First-principles data

| Crystal | Symmetry | Method | Modulus of rigidity [GPa] | Elastic modulus (E) [GPa] |
|---|---|---|---|---|
| BeAl₂SiN₄ | #82 | r²SCAN | 152 | 372 |
| Ba₂Ca₂As₂O | #139 | r²SCAN | 34 | 82 |
| Y₂PbTe | #166 | r2SCAN+rVV10 | 34 | 86 |
| cryolite-type Na₃YCl₆ | - | r2SCAN+rVV10 | 12 | 31 |
| TiVN | #31 | r²SCAN | 141 | 354 |
| CsLaCdTe₃ | #63 | r²SCAN | 9 | 23 |
| Ca₄ZrN₄ | #2 | r²SCAN | 44 | 113 |
| Ni₇(PO₄)₆ | #2 | r2SCAN+U | 50 | 130 |
| GdTaC₂ | #166 | r²SCAN | 156 | 376 |
| Mg2FeH6 | Fm-3m | r²SCAN | 67 | 159 |
| CaAlSiH | #156 | r²SCAN | 43 | 103 |
| SrCaSn | Pnma | r²SCAN | 22 | 53 |
| Fe₂O(SO₄)₂ | #12 | r2SCAN+U | 36 | 89 |
| Ga₈O₅(BO₄)(BO₃)₃ | #8 | r²SCAN | 70 | 182 |
| NiH₆C₄O₆ | #14 | r2SCAN+rVV10 | 17 | 39 |
| DyFe6GaGe5 | P-6m2 | r²SCAN | 85 | 209 |